Computed values

formula; case; method; remark; result
V_O–2H complex near the interface of a-Al2O3 on a-InGa3Zn2O8; 0.3 Å into the amorphous InGa3Zn2O8 from interface 1; DFT-r2SCAN; "one site in one model; includes a wider rearrangement of the stack; a lower structure may be missing; not checked against measurements"; binding energy relative to 2 separated H interstitials 5.5 Å deep in amorphous InGa3Zn2O8 (positive for binding), with the Fermi level at the a-InGa3Zn2O8 CBM -0.85 eV
O in place of N in the a-SiO2 stack between TaN(001) electrodes, with an added 4.0 O/nm²; in the electrode's outer plane at interface 1, at a site bonded to 5 Ta, 8.0×10¹³ per cm²; DFT-r2SCAN; "one site in one model; only its sign was checked against measurements"; electron Schottky barrier shift (positive if the effective work function rises) -0.04 eV